Relaxed structures from a DFT study of interstitial O near the interface of amorphous SiO2 on amorphous InGaZnO4

They can include metastable forms and reference structures, such as a clean host or a free molecule. Learned potentials proposed many of the starting structures, and made any amorphous part.

A periodic cell (Ga20In20O150Si35Zn20), relaxed in r2SCAN:
245
Lattice="11 0 0 0 11 0 0 0 26.3236" pbc="T T T"
O 6.84 4.521 0.052
Si 9.258 10.088 0.109
O 7.566 9.973 0.185
O 6.662 1.878 0.394
O 4.552 10.323 0.354
O 9.711 0.556 0.452
O 1.541 7.481 0.51
O 4.574 3.751 0.563
Zn 0.463 5.814 0.594
Zn 8.775 2.151 0.65
O 1.999 2.59 0.708
Ga 6.228 0.149 0.76
O 1.837 10.447 0.771
In 5.381 5.801 0.944
O 9.586 6.004 1.141
O 6.774 7.37 1.121
O 9.945 9.037 1.165
Zn 2.914 3.986 1.916
Ga 0.793 8.848 1.866
In 1.689 1.103 2.147
In 8.689 7.559 2.112
O 9.031 3.213 2.229
O 1.022 4.847 2.271
Zn 4.428 9.542 2.44
O 6.046 10.937 2.554
O 4.232 5.491 2.661
O 2.438 8.575 2.829
Ga 10.604 3.776 2.943
O 3.354 0.043 3.147
O 5.997 3.052 3.141
O 0.571 10.435 3.149
O 10.752 7.637 3.198
O 3.095 2.638 3.309
O 0.475 2.235 3.523
Zn 7.817 2.639 3.595
Zn 3.463 7.089 3.578
In 4.883 1.392 3.746
Ga 5.522 4.686 3.801
O 8.065 8.674 3.839
O 4.944 8.34 3.919
O 7.03 5.794 3.958
Zn 0.664 6.077 3.951
Ga 2.134 10.004 4.132
Zn 7.206 10.419 4.082
O 8.451 0.915 4.358
O 10.187 4.74 4.548
Zn 6.574 7.561 4.644
In 10.586 0.702 4.69
O 2.33 6.294 4.934
Ga 2.412 2.385 5.008
In 9.874 8.38 4.983
O 5.637 0.011 5.295
O 1.823 0.665 5.361
O 4.781 4.867 5.476
O 7.258 3.285 5.617
In 8.227 5.22 5.622
O 4.256 2.243 5.694
O 2.64 9.119 5.665
Zn 4.726 9.23 5.763
O 10.822 9.96 5.886
O 1.807 3.706 6.171
Ga 3.093 5.086 6.221
O 0.174 7.119 6.204
O 10.168 1.99 6.34
Zn 10.817 3.836 6.261
O 8.561 7.281 6.318
In 8.014 1.427 6.444
Ga 1.904 7.643 6.514
O 6.019 7.943 6.605
Ga 5.555 3.586 6.679
Ga 4.619 0.828 6.89
O 8.19 10.359 6.937
In 1.932 10.603 7.266
O 9.454 4.913 7.397
O 3.122 6.517 7.411
Ga 7.54 8.684 7.494
O 4.242 10.129 7.519
O 6.053 1.776 7.589
O 6.584 5.008 7.609
Ga 10.072 6.772 7.673
Zn 9.992 10.039 7.679
O 3.997 4.025 7.878
Zn 5.269 6.648 7.915
O 3.003 1.286 7.992
O 1.641 8.69 8.23
Zn 10.416 1.83 8.35
O 8.477 2.326 8.398
Ga 2.523 2.971 8.456
O 9.335 8.314 8.538
O 0.314 0.126 8.58
Ga 7.955 4.15 8.601
O 0.688 3.287 8.803
O 0.405 6.206 8.902
O 6.879 9.129 9.206
Ga 6.718 1.523 9.323
In 2.333 6.999 9.453
O 4.436 7.573 9.492
In 4.772 9.588 9.493
Ga 10.851 4.673 9.727
Zn 4.847 4.218 9.783
O 6.588 3.343 9.876
Zn 1.005 9.633 10.014
O 8.986 4.773 10.059
O 5.276 0.509 10.231
O 3.235 2.962 10.258
In 8.599 9.018 10.462
O 7.894 0.826 10.596
O 3.518 5.553 10.605
O 6.399 6.08 10.67
O 2.882 10.069 10.726
In 3.268 1.055 11.028
O 10.346 10.154 10.957
O 1.421 7.981 11.213
Ga 4.84 6.717 11.336
O 0.611 4.937 11.401
Ga 8.024 5.777 11.376
O 9.917 2.472 11.495
Zn 2.445 4.211 11.528
Ga 10.678 0.813 11.644
In 7.876 2.736 11.604
O 9.167 7.207 11.678
Zn 6.622 10.918 11.668
O 1.37 1.433 12.024
O 4.662 8.379 12.17
O 7.325 9.183 12.204
O 5.964 2.371 12.409
In 0.232 6.858 12.496
Zn 10.697 3.796 12.692
O 7.779 4.516 12.712
In 2.685 8.91 12.804
O 3.744 1.151 13.124
O 4.608 5.634 13.124
Zn 8.527 8.18 13.371
O 10.107 0.18 13.503
O 2.509 4.102 13.476
O 2.211 6.806 13.519
O 5.994 10.973 13.525
Si 5.286 1.452 13.598
Ga 5.761 9.052 13.555
O 10.254 5.456 13.716
O 8.702 0.44 13.851
In 6.033 4.194 13.915
Si 3.167 5.55 13.949
O 10.335 8.448 13.912
In 2.037 1.983 14.03
O 1.35 10.121 14.004
O 8.542 1.848 14.072
O 0.057 2.717 14.263
O 6.943 7.899 14.484
Si 10.832 9.88 14.487
O 4.155 9.149 14.609
O 5.377 2.434 14.849
Si 9.74 2.477 15.135
Si 9.816 5.36 15.268
O 9.105 3.896 15.538
O 6.409 5.407 15.465
O 3.484 5.545 15.534
O 8.79 6.544 15.66
Si 7.166 6.766 15.681
O 2.282 2.025 16.014
O 0.16 5.432 16.145
Si 4.203 9.678 16.155
O 9.972 1.395 16.274
O 5.561 10.56 16.283
O 2.894 10.525 16.547
Si 9.706 10.794 16.527
O 8.098 10.642 16.695
O 4.591 3.707 17.085
Si 3.71 5.044 17.058
O 6.737 7.414 17.093
Si 2.661 1.014 17.182
O 4.325 8.476 17.213
Si 6.669 0.113 17.322
O 6.518 1.728 17.464
O 2.222 4.851 17.699
Si 0.676 5.321 17.664
Si 5.355 7.465 17.937
O 3.999 1.383 18.025
Si 5.165 2.496 17.971
O 4.549 6.076 17.989
O 10.395 10.467 17.953
O 1.503 0.973 18.304
O 0.531 6.821 18.283
O 10.717 4.29 18.469
O 6.461 10.476 18.801
Si 0.12 0.528 18.962
O 10.16 1.813 19.208
O 5.812 7.999 19.406
O 5.484 3.076 19.455
O 2.538 7.956 19.615
Si 10.427 3.316 19.733
Si 1.094 7.223 19.736
Si 5.836 9.541 19.956
O 4.273 9.838 20.294
O 3.175 3.977 20.403
O 0.378 10.838 20.382
O 1.257 5.847 20.549
O 0.115 8.229 20.545
O 9.155 3.831 20.606
O 0.725 3.296 20.7
Si 4.752 3.809 20.681
O 5.342 5.303 20.916
Si 3.288 8.691 20.859
Si 1.793 4.431 21.086
Si 0.593 9.573 21.338
O 6.622 9.747 21.341
O 4.023 7.546 21.74
O 2.149 9.404 21.754
O 4.931 2.95 22.034
Si 5.032 6.346 22.111
Si 8.811 3.897 22.187
O 7.512 3.005 22.528
O 6.439 6.997 22.51
O 1.953 4.645 22.673
O 8.542 5.423 22.674
O 10.785 9.803 22.696
O 8.873 8.043 22.83
Si 6.701 10.353 22.856
O 6.03 0.817 22.951
Si 6.085 2.418 23.024
O 10.114 3.424 23.013
O 8.292 10.599 23.108
Si 7.893 6.813 23.153
O 4.392 5.495 23.359
Si 9.398 9.47 23.409
Si 2.921 5.029 23.896
O 6.045 9.396 23.964
O 5.745 2.922 24.525
Si 10.513 3.441 24.585
O 2.378 6.342 24.699
O 0.685 2.341 24.774
O 2.934 3.677 24.799
O 7.684 6.777 24.776
O 9.643 9.427 24.999
O 2.814 9.093 25.113
O 2.935 0.924 25.2
O 10.865 4.925 25.197
Si 2.171 2.376 25.428
O 9.095 3.163 25.364
In 6.33 8.319 25.635
Si 2.75 7.564 25.712
In 8.7 5.236 25.824
Si 3.02 10.473 25.975
Si 5.889 3.208 26.109
O 4.316 7.291 26.195

A periodic cell (Ga40In40O301Si70Zn40, charge +2), relaxed in HSE06:
491
Lattice="11 11 0 -11 11 0 0 0 26.3236" pbc="T T T"
O -4.15 4.558 0.035
Si -1.704 10.113 0.091
Si 9.266 10.097 0.088
O -6.295 10.33 0.067
O -3.394 10.004 0.172
O 7.573 9.977 0.192
O 4.632 10.329 0.196
O 9.701 11.572 0.388
O -4.306 12.911 0.402
O 6.646 12.909 0.413
O 1.558 7.485 0.512
O -1.247 11.571 0.462
O -6.373 14.773 0.545
O 4.59 14.807 0.534
O 1.541 18.511 0.539
Zn 0.434 5.821 0.558
Zn -2.185 13.168 0.576
Zn 8.79 13.171 0.564
Zn 0.42 16.834 0.556
O 2.143 2.511 0.718
Ga -4.758 11.176 0.708
Ga 6.229 11.163 0.719
O 2.061 13.524 0.665
O -8.933 10.445 0.818
O 1.947 10.417 0.755
In -5.604 5.841 0.917
In 5.401 5.803 0.908
O -1.467 6.041 1.025
O -1.474 17.076 1.021
O 6.69 7.438 1.122
O -4.321 7.477 1.109
O -1.015 9.056 1.141
O -1.033 20.085 1.173
Zn 3 3.887 1.945
In -2.36 7.609 1.907
Ga 0.89 8.788 1.851
Zn 2.966 14.927 1.863
In -2.36 18.635 1.945
Ga 0.903 19.788 1.893
In 1.763 12.033 2.105
O -1.962 3.22 2.17
O 1.043 4.761 2.18
In -9.129 12.035 2.189
O -1.928 14.215 2.183
O 1.036 15.784 2.183
O -4.975 10.831 2.479
O 6.042 10.867 2.514
Zn 4.531 9.447 2.592
O 4.322 5.422 2.66
Zn -6.428 9.442 2.703
O 4.3 16.485 2.658
Ga -0.329 3.65 2.837
O 2.629 8.518 2.817
O -8.342 8.517 2.856
Ga -0.324 14.675 2.883
O -0.074 7.547 3.078
O -10.297 10.312 3.128
O 0.67 10.329 3.12
O 6.005 13.972 3.149
O -0.112 18.561 3.106
O 3.413 10.992 3.168
O -4.998 13.889 3.2
O 0.411 2.047 3.31
O -7.526 10.982 3.34
O 3.115 13.579 3.279
O 0.505 13.119 3.428
Zn 7.826 13.51 3.436
O -7.885 13.571 3.428
Zn -3.138 13.537 3.483
Zn 3.597 7.017 3.639
O -2.833 8.614 3.665
O 8.109 8.629 3.735
In 4.912 12.328 3.747
Zn 3.638 18.05 3.74
Zn 0.783 5.968 3.844
Zn -3.609 10.357 3.841
Ga -5.443 15.558 3.799
Ga 5.54 15.623 3.789
O -3.975 5.709 3.896
Zn 0.776 16.983 3.853
Zn 7.225 10.348 4.035
In -5.986 12.248 3.987
O -3.97 16.66 3.959
O 5.099 8.221 4.097
Ga 2.202 9.932 4.117
O -5.887 8.28 4.247
Ga -8.8 9.903 4.167
O -2.438 11.875 4.252
O 8.437 11.871 4.322
O -0.671 4.584 4.47
O -0.687 15.621 4.494
In -0.403 0.647 4.617
In -0.363 11.655 4.666
Zn 6.788 7.432 4.817
Zn -4.174 7.48 4.844
In -1.043 8.248 4.783
In -1.081 19.236 4.826
O 2.399 6.188 4.902
O 2.357 17.243 4.936
Ga 2.465 13.307 4.988
Ga -8.46 13.244 5.153
In -2.603 5.032 5.34
O 5.679 10.939 5.285
O -4.851 10.954 5.261
O 1.821 11.596 5.343
O -9.285 11.614 5.387
In -2.609 16.019 5.44
O -6.237 15.633 5.457
O 4.765 15.795 5.451
O 4.283 13.168 5.649
O -3.701 14.216 5.605
O 7.248 14.272 5.621
O -8.392 9.078 5.726
O 2.655 9.055 5.665
O -0.357 20.89 5.737
O -2.402 7.032 5.845
O -0.351 9.88 5.759
Zn 4.8 9.115 5.858
Zn -5.96 9.373 5.949
O -6.758 12.931 5.891
O -2.411 18.045 5.966
O 0.187 7.058 6.096
O 1.841 14.633 6.109
O 1.866 3.61 6.244
Ga 3.136 5.03 6.242
O 0.151 18.118 6.177
O -0.85 1.945 6.261
Zn -0.119 3.756 6.267
O -0.876 12.913 6.3
Zn -0.127 14.715 6.292
Ga 3.103 16.038 6.252
In -3.077 12.296 6.351
In 8.019 12.449 6.399
Ga 1.882 7.58 6.495
Ga 1.876 18.584 6.506
Ga -5.368 14.549 6.728
Ga 5.565 14.598 6.685
O 6.151 7.906 6.823
O -4.77 8.008 6.936
Ga 4.66 11.793 6.862
O 8.142 10.46 7.032
In -9.068 10.536 7.237
In 2.002 10.55 7.25
O -1.574 4.852 7.272
O -1.536 15.828 7.312
O 2.979 6.418 7.419
O -2.791 10.539 7.401
O 2.938 17.416 7.448
Ga -0.993 6.692 7.493
O 4.298 10.104 7.524
Zn -0.929 9.891 7.627
O -6.761 10.179 7.552
Ga -6.518 11.997 7.606
O 6.054 12.771 7.571
O -4.89 12.865 7.601
Ga -1.02 17.695 7.556
Zn -1.023 20.938 7.561
O -4.463 4.963 7.677
Ga 7.428 8.909 7.676
O -4.399 15.934 7.674
O 3.964 14.956 7.839
Ga -3.456 8.891 7.858
O 3.025 12.249 7.913
O -7.007 14.921 7.889
O 1.618 8.666 8.163
O -8.28 12.284 8.157
O 1.591 19.688 8.231
Zn -0.612 1.762 8.29
Zn 5.696 6.618 8.348
Zn -5.313 6.676 8.344
O -1.768 8.185 8.276
Zn -0.625 12.72 8.319
Ga 2.394 3.053 8.428
O -2.519 13.24 8.421
O 8.476 13.311 8.352
Ga 2.499 13.9 8.419
O -1.864 19.235 8.389
Ga -3.043 4.106 8.517
O -10.758 11.048 8.468
O 0.361 11.062 8.463
Ga -3.026 15.034 8.591
O 0.566 3.31 8.727
O 0.662 14.267 8.693
O 0.338 6.21 8.795
O 0.307 17.239 8.852
Ga 6.658 12.516 9.325
In 2.301 6.982 9.383
O 6.832 9.263 9.38
Ga -4.221 12.517 9.388
In 2.296 17.971 9.399
O -6.636 7.632 9.497
O 4.385 7.622 9.47
O -4.151 9.15 9.563
In 4.669 9.626 9.563
Ga -0.162 15.665 9.634
Ga -0.221 4.716 9.658
In -6.246 9.626 9.651
O -5.992 11.731 9.664
Zn 4.791 15.156 9.734
O 6.554 14.326 9.845
Zn -6.182 15.061 9.796
O -4.377 14.334 9.927
O -2.006 15.816 9.935
O -2.072 4.806 9.958
Zn 0.945 9.653 10
Zn 0.983 20.614 9.982
O 5.217 11.535 10.24
O 3.174 13.925 10.217
O -7.894 14.013 10.23
O -4.672 6.151 10.439
O -4.615 17.223 10.445
O 3.534 5.552 10.531
In 8.593 8.983 10.516
O 7.854 11.879 10.586
O 3.508 16.536 10.557
O -8.117 10.097 10.742
O 2.828 10.118 10.68
O -0.682 10.336 10.846
O -3.341 11.729 10.784
In -2.655 9.723 10.87
O -0.695 21.181 10.874
In -7.819 12.107 10.956
O 1.403 7.959 11.098
In 3.218 12.071 11.114
O 1.437 18.964 11.132
Ga -3.047 5.86 11.22
Ga -3.032 16.73 11.217
O 0.555 4.945 11.317
Ga -6.197 6.72 11.309
Ga 4.814 6.714 11.297
O 0.582 15.915 11.316
O -1.186 13.453 11.449
O -1.15 2.489 11.486
Zn 2.407 4.299 11.498
Zn 2.411 15.202 11.494
Ga -0.393 0.831 11.629
In 7.823 13.79 11.57
O -1.899 18.165 11.576
O -1.968 7.244 11.678
Zn 6.629 10.93 11.662
In -3.212 13.595 11.824
Ga -0.358 11.855 11.879
O 1.299 1.455 11.964
O 1.339 12.547 12.046
O 4.656 8.391 12.117
O -6.22 8.451 12.079
O 7.35 9.211 12.235
O -5.225 13.467 12.345
In 0.141 6.86 12.352
O 5.942 13.39 12.395
In 0.237 17.832 12.393
O -3.358 4.613 12.565
Zn -0.415 14.81 12.615
O -3.347 15.575 12.588
Zn -0.289 3.769 12.667
In -8.247 8.906 12.726
In 2.678 8.809 12.762
O -3.401 9.473 12.786
O -7.328 12.078 13.023
O 4.591 5.65 13.055
O 4.606 16.668 13.064
O 3.693 12.269 13.154
O 2.493 4.102 13.423
O 2.188 6.768 13.389
O -1.028 10.993 13.431
O 2.495 15.158 13.44
O 2.236 17.847 13.418
Zn -2.519 19.048 13.369
Zn -2.456 7.906 13.522
Ga 5.727 9.079 13.544
Ga -5.207 9.175 13.532
O 5.91 10.99 13.471
O 10.088 11.154 13.46
Si -5.827 12.51 13.526
O -0.734 5.419 13.647
Si 5.253 12.487 13.589
O -0.653 19.415 13.62
O -0.565 8.33 13.724
O -5.019 11.109 13.686
O -0.739 16.485 13.655
O -9.624 10.072 13.797
O 1.405 10.064 13.766
Zn -3.04 11.152 13.818
Si 3.15 5.553 13.887
O 8.739 11.409 13.89
In -4.999 15.205 13.902
In 6.016 15.207 13.887
Si 3.164 16.596 13.902
In -8.959 12.996 13.991
O -2.733 13.059 14.014
In 1.937 13.091 14.044
O 8.583 12.787 14.061
Si -0.128 9.824 14.171
O -0.112 13.675 14.153
Si -0.116 20.789 14.241
O 0.051 2.681 14.254
O -4.26 7.778 14.432
O 6.857 7.884 14.436
O -6.883 9.214 14.514
O 4.122 9.143 14.576
O -5.879 13.529 14.752
O 5.408 13.459 14.832
Si -1.5 13.524 14.986
Si -1.261 2.465 15.141
Si -1.222 5.366 15.181
Si -1.195 16.429 15.214
O -2.304 6.553 15.429
O -4.61 16.403 15.444
O -1.91 3.9 15.461
O -4.627 5.309 15.503
O 3.45 5.574 15.469
O -1.883 15.003 15.532
O 3.461 16.603 15.485
O -2.252 17.627 15.505
Si -3.941 6.714 15.636
Si -3.88 17.777 15.643
O -0.611 9.982 15.723
O -0.669 20.946 15.736
O -8.825 12.933 15.969
O 2.161 13.03 16.003
O 0.05 5.533 16.135
Si -6.895 9.662 16.092
Si 4.127 9.7 16.114
O 0.116 16.626 16.118
O -1.235 12.512 16.21
O -1.091 1.454 16.348
O -5.588 10.587 16.29
O 5.453 10.623 16.252
O -8.214 10.459 16.547
O 2.807 10.53 16.491
O -3.078 10.759 16.467
O 7.956 10.766 16.708
Si -1.468 10.978 16.663
Si 9.546 10.921 16.774
Si 3.635 5.101 17.013
Si 3.635 16.099 17.023
O -4.274 7.365 17.067
O 6.703 7.425 17.054
O -6.704 8.408 17.069
O -6.557 14.725 17.074
O 4.418 14.709 17.055
O 4.293 8.511 17.177
Si -8.467 11.955 17.165
Si 2.508 11.993 17.156
Si -4.46 11.176 17.261
Si 6.519 11.188 17.321
O -4.643 12.777 17.412
O 6.336 12.785 17.472
O 2.138 4.953 17.632
Si 0.6 5.441 17.641
Si 0.617 16.499 17.638
O 2.144 15.972 17.652
O 4.505 6.114 17.928
Si -5.675 7.468 17.88
Si 5.319 7.499 17.897
O -7.148 12.385 18.011
O 3.808 12.408 18.042
Si -5.996 13.514 17.955
Si 4.975 13.523 17.974
O 4.522 17.08 17.962
O -1.058 10.734 18.19
O 1.289 11.884 18.201
O 0.504 6.933 18.266
O 10.086 10.633 18.251
O -9.651 11.921 18.259
O 0.551 17.992 18.27
O -0.354 4.438 18.48
O -0.368 15.523 18.475
O -4.517 10.52 18.736
O 6.359 10.53 18.786
Si -0.051 11.682 19.043
Si 0.016 0.661 19.098
O -0.884 1.99 19.296
O -5.23 8.065 19.323
O -0.88 13.049 19.264
O 5.777 8.037 19.363
O -5.644 14.08 19.433
O 5.331 14.11 19.44
O 2.53 8.028 19.602
O 2.576 19.105 19.594
Si 1.069 7.339 19.713
Si -0.644 14.559 19.743
Si 1.127 18.391 19.714
Si -0.622 3.5 19.769
Si -5.134 9.591 19.899
Si 5.813 9.566 19.944
O -6.67 9.933 20.303
O 4.273 9.872 20.34
O 3.131 4.088 20.425
O 0.096 8.384 20.468
O -10.628 11.044 20.531
O 0.307 11.012 20.454
O 3.109 15.047 20.479
O 0.155 19.416 20.499
O 1.221 5.988 20.575
O -1.911 15.067 20.633
O 1.303 17.038 20.563
O 0.687 3.451 20.704
O -1.868 4.05 20.663
O 0.644 14.525 20.705
Si -6.3 14.844 20.676
Si 4.686 14.855 20.695
Si 3.266 8.736 20.864
Si -7.675 8.801 20.855
O -5.671 16.322 20.903
O 5.287 16.347 20.895
Si 1.758 4.569 21.097
Si 1.747 15.6 21.111
Si 0.574 9.689 21.317
O -4.302 9.768 21.261
O 6.649 9.77 21.301
Si 0.63 20.704 21.372
O -6.955 7.635 21.723
O 3.989 7.568 21.734
O 2.127 9.484 21.725
O -8.806 9.526 21.751
O -6.099 13.978 22.023
O 4.936 13.997 22.038
Si -5.994 6.396 22.086
Si 5.008 6.372 22.087
Si -2.188 3.962 22.245
Si -2.228 14.956 22.213
O -4.55 6.973 22.465
O 6.425 7.013 22.471
O -3.512 14.028 22.483
O 7.52 14.048 22.517
O 1.919 4.727 22.688
O -0.209 9.822 22.699
O 1.872 15.773 22.706
O -0.175 20.793 22.749
O -2.129 8.057 22.848
Si -4.274 10.368 22.779
Si 6.728 10.379 22.81
O -2.124 19.039 22.822
O -2.46 5.426 22.927
O -4.963 11.825 22.872
O 6.07 11.849 22.913
O -2.509 16.415 22.896
O -0.866 3.426 23.002
Si -4.929 13.422 22.979
Si 6.098 13.447 23.001
O -0.908 14.432 22.978
O -2.697 10.623 23.087
O 8.32 10.6 23.077
Si -3.145 6.871 23.203
Si -3.157 17.868 23.182
O 4.379 5.525 23.345
O 4.341 16.566 23.337
Si -1.597 9.495 23.398
Si 9.41 9.465 23.401
Si 2.922 5.04 23.895
O -4.926 9.381 23.857
O 6.068 9.425 23.917
Si 2.896 16.06 23.901
O -5.233 13.889 24.505
O 5.773 13.93 24.518
Si -0.488 14.46 24.539
Si -0.471 3.466 24.57
O 2.384 6.321 24.744
O 2.936 14.666 24.745
O 0.687 2.376 24.843
O 2.943 3.673 24.776
O -3.404 6.892 24.817
O 0.678 13.365 24.759
O 2.362 17.316 24.793
O -3.396 17.886 24.8
O -1.33 9.466 24.982
O -1.378 20.402 24.995
O -8.199 9.086 25.086
O 2.832 9.072 25.076
O -8.075 11.913 25.116
O 2.92 11.903 25.121
O -0.144 4.955 25.166
O -0.155 15.946 25.155
O -1.909 3.211 25.318
O -1.906 14.195 25.317
Si 2.204 2.364 25.422
Si 2.179 13.359 25.374
In -4.784 8.45 25.621
In 6.245 8.4 25.623
In -2.322 5.281 25.679
Si 2.761 7.565 25.708
In -2.309 16.281 25.681
Si 2.745 18.584 25.73
Si -7.887 10.48 25.896
Si 3.074 10.466 25.904
Si -5.072 14.222 26.072
Si 5.904 14.242 26.091
O -6.695 7.318 26.201
O 4.319 7.294 26.197
O -4.14 15.554 26.316
